First-principles data

Within hybrid DFT (HSE06), L-Mg2NF is found to have a computed VBM–CBM gap of 3.63 eV.